Simulation summary

formula  symmetry  case  functional  result
Ca<sub>2</sub>ScNbO<sub>6</sub>  Fm-3m  -  SevenNet-l3i5 (machine-learned potential)  energy of formation -2.95 eV/atom
MgSc<sub>3</sub>O  Cmmm  -  DFT (r2SCAN)  density of states within about 0.2 eV of the Fermi level 0.570 states/eV per atom
RuIr3  Pm-3m  on the lattice of FeIr3  r²SCAN+SOC  density of states within about 0.2 eV of the Fermi level 0.914 states/eV per atom
Zr<sub>2</sub>Ta<sub>3</sub>Cr  R-3m  +2.4% uniaxial strain along [1-100]  HSEsol  theoretical band gap 0.00 eV